Simulation summary

* Nb₃Ag₂ (space group No. 69): HSE06 volume 17.7 Å³ per atom
* Au₂Ag₃ (space group No. 12), neutral boron interstitial defect, supercell of 30 atoms, under silver-rich conditions: HSE06 (remark: doubtful: it includes the strain energy of another functional's geometry) formation energy 2.26 eV
* Ti₄C₃Ge MAX phase, hafnium-for-titanium substitution (6-fold site), doped with 12.5% hafnium: PBEsol density of states within about 0.4 eV of the Fermi level 0.276 states/eV per atom
* Sc₄Ga₂O (space group No. 139): PBEsol (remark: without LO-TO splitting) highest zone-center phonon 571 cm⁻¹